DFT results

According to LDA, WO3 (Pm-3m) has a shear modulus (VRH average) of 136.1 GPa, a Young's modulus (Voigt–Reuss–Hill average) of 347.8 GPa, a C11 of 678.4 GPa, a C12 of 52.08 GPa and a C44 of 71.84 GPa.